Calculated properties

Nb3Zr2W3 (Immm)
functional: hybrid DFT (HSE06)
D(E) averaged from about 0.2 eV below to about 0.2 eV above EF: 0.773 states/eV per atom

Fe3As (Pm-3m)
functional: SOGGA
D(E) averaged from about 0.2 eV below to about 0.2 eV above EF: 1.512 states/eV per atom
mean magnitude of the group velocity on the Fermi surface: 1.985 10⁵ m/s
spin polarization near EF: -33.21 %
shear modulus (VRH average): 16.04 GPa
aggregate Young's modulus Y (VRH): 44.88 GPa
C11: 77.99 GPa

PtNi2Ti (P4/mmm, tetragonal)
functional: DFT (r2SCAN)
remark: doubtful: the average over energy may be far from the value at the Fermi level itself, and can even change the other way
D(E) averaged from about 0.2 eV below to about 0.2 eV above EF: 0.289 states/eV per atom

CoPtO2 delafossite, under uniaxial strain of -1.5% in the [0001] direction
functional: AM05
D(E) averaged from about 0.2 eV below to about 0.2 eV above EF: 0.162 states/eV per atom
mean magnitude of the group velocity on the Fermi surface: 6.366 10⁵ m/s
strain energy: 3.821 meV per atom
stress along the uniaxial loading direction (positive for tension): -8.549 GPa

CuMnYP2 (I-4m2, tetragonal)
functional: DFT-LDA
remark: not the ground state
D(E) averaged from about 0.2 eV below to about 0.2 eV above EF: 0.612 states/eV per atom
spin polarization near EF: -28.95 %
highest spin moment of any atom: 1.393 μ_B

CsCl-type CoSi (Pm-3m), -4.5% biaxial strain in the (001) plane
functional: DFT (r2SCAN)
remark: doubtful
D(E) averaged from about 0.2 eV below to about 0.2 eV above EF: 0.381 states/eV per atom
mean magnitude of the group velocity on the Fermi surface: 4.766 10⁵ m/s
strain energy: 19.48 meV per atom

Co2Ta (Fd-3m, cubic), fixed PuCo2 cell
functional: PBEsol+SOC
D(E) averaged from about 0.2 eV below to about 0.2 eV above EF: 1.547 states/eV per atom
highest spin moment of any atom: 0.486 μ_B
maximum absolute site-resolved orbital moment m_orb: 0.041 μ_B

AlTlRh4Sc2 (P4/mmm, tetragonal)
functional: DFT (PBEsol)
D(E) averaged from about 0.2 eV below to about 0.2 eV above EF: 0.218 states/eV per atom
shear modulus (VRH average): 78.80 GPa
aggregate Young's modulus Y (VRH): 205.2 GPa
C11: 278.1 GPa
C12: 101.3 GPa
C13: 139.3 GPa